Simulation summary

When one impact of a neutral 5 eV F atom on reconstructed F-terminated amorphous SiO2 (incidence along the surface normal, lateral distance 0.56 Å to the F atom 1.4 Å below the top and 0.92 Å to the Si atom 2.3 Å below the top, slab temperature 0 K) is calculated with r2SCAN molecular dynamics (remark: one trajectory, not a mean; a learned potential made the glass), the E_kin of the remaining atoms at the final time step (235 fs) is 1.92 eV, the change in potential energy ΔU at the end of the trajectory, t = 235 fs is 1.74 eV and the energy transferred to the surrounding solid, modelled by damping, over the full 235 fs trajectory is 1.37 eV.